First-principles data

ωB97X-D3(BJ) gives the gas-phase reaction WF6 + Si(OH)(OSiH3)3 → W(OH)F5 + SiF(OSiH3)3 (second reactant: a molecular model of a lone silanol; surface modeled: silica) a W-O distance (new bond in the first product) of 1.83 Å, a W-O Mayer bond order (new bond in the first product) of 1.27, a Hirshfeld charge on the W in the first product of 0.96 e, a Si-F distance (new bond in the second product) of 1.58 Å, a Si-F Mayer bond order (new bond in the second product) of 1.22 and a Hirshfeld charge on the Si at the reaction site in the second product of 0.63 e. ωB97X-D3(BJ) gives the gas-phase protolysis WHCp2(OH) + H2O → WCp2(OH)2 + H2 a W-O distance (new bond in the first product) of 2.04 Å, a W-O Mayer bond order (new bond in the first product) of 0.95, a Hirshfeld charge on the W in the first product of 0.43 e, a H-H distance (new bond in the second product) of 0.76 Å and a H-H Mayer bond order (new bond in the second product) of 1.00.